With MACE-MPA-0 (machine-learned potential), we obtain for ordered Mg0.5Cd0.5Al2O4 (F-43m) a compression modulus of 175 GPa.
With MACE-MPA-0 (machine-learned potential), we obtain for CaIn (Pm-3m) a compression modulus of 31 GPa.
With r2SCAN+rVV10, we obtain for Y2O3 (Pbcn) a compression modulus of 161 GPa. Measurements on Y2O3 (Ia-3) find a bulk modulus of 145 GPa.
Calculations on ordered Cd0.8Hg0.2S (Imm2) with Stillinger-Weber (force field) yield a compression modulus of 62 GPa.